Computed values

* Ga₂Hf₂W (P4/mbm): r²SCAN permittivity at 633 nm (ε1) 6.0, permittivity at 633 nm (ε2) 11
* LaRh2PdGa4 (R-3m): r²SCAN permittivity at 633 nm (ε1) -2.7, permittivity at 633 nm (ε2) 15
* AuBi₂Sb₂Sr₄ (C2/m): r²SCAN+rVV10 permittivity at 633 nm (ε1) 14, permittivity at 633 nm (ε2) 14
* Cu₂Ge₄TaZr (P4mm): r²SCAN permittivity at 633 nm (ε1) 2.9, permittivity at 633 nm (ε2) 29
* AlZr₈ (I4/mmm): r²SCAN permittivity at 633 nm (ε1) -5.6, permittivity at 633 nm (ε2) 19
* Ag₂Sr (P6/mmm): r²SCAN permittivity at 633 nm (ε1) -8.8, permittivity at 633 nm (ε2) 14
* Ba₂Ir₂NSn₂ (C2/m): r²SCAN permittivity at 633 nm (ε1) 2.3, permittivity at 633 nm (ε2) 11
* Zr4MnCu3 (P4/mmm): r²SCAN permittivity at 633 nm (ε1) -2.1, permittivity at 633 nm (ε2) 14